DFT results

Formula & Space group & Case & Theory & Result \\
\hline
As2SSe2 & R-3m & sheet, 2 layers & TM & ionization energy 5.15 eV \\
Cu6Ba2P3 & P-62m, No. 189 & - & BEEF-vdW & electronic density of states near the Fermi level (within about 0.4 eV) 0.232 states/eV per atom \\